Calculated properties

Crystal; Symmetry; System; Functional; Result
FeAs3; Im-3; (201) surface; r2SCAN; γ_surf 1.03 J/m^2
orthorhombic Pb3ZrO5; #51; -; r²SCAN+rVV10; E_f -2.06 eV per atom